Simulation summary

* rhombohedral Zr<sub>3</sub>MoC<sub>4</sub> (space group No. 166): HSE06 calculated band gap 0.0 eV
* triclinic Cu<sub>2</sub>B<sub>2</sub>S<sub>3</sub>Se (space group No. 1): PBEsol hole mass (harmonic mean over directions) 0.463 m_e, energy relative to the C2 order with 50% unlike pairs 3.382 meV/atom
* Sr2Au2Bi (space group Immm): r²SCAN density 9.027 g/cm³, mean distance to the nearest neighbour 3.032 Å, lattice constant a 4.785 Å, lattice constant b 6.848 Å, lattice constant c 8.738 Å, shortest distance from Au to another atom 2.759 Å
* monoclinic Al<sub>2</sub>Se<sub>3</sub>S<sub>2</sub> (space group No. 8): HSE06 formation energy -0.7 eV per atom
* TiP-type HfAs: PBEsol volume 19 Å³ per atom
* rhombohedral In<sub>3</sub>Al<sub>2</sub>P<sub>3</sub>As<sub>2</sub> (space group No. 160), at 2 GPa: r²SCAN volume 24 Å³ per atom
* Ba2CoOsO6 (space group P4/mmm), P4/mmm order with 33% unlike pairs: MVS density of states within about 0.4 eV of the Fermi level 0.522 states/eV per atom, spin polarisation near the Fermi level -35.83 %, largest spin moment on one atom 2.825 μB
* Ru2CoAl (space group P4/mmm): r²SCAN magnetic moment 0.7 μB per atom
* orthorhombic Ca<sub>3</sub>InNSb<sub>2</sub> (space group No. 71): r²SCAN formation energy -1.0 eV per atom
* tetragonal BaAgPS<sub>4</sub> (space group No. 82): SevenNet-0 (machine-learned potential) lowest optical phonon at the zone centre (negative if imaginary) -46.69 cm⁻¹
* MgNi2O4 (space group Cmcm): r²SCAN calculated band gap 0.0 eV
* hexagonal LiAgGe<sub>2</sub> (space group No. 187): PBEsol volume 32 Å³ per atom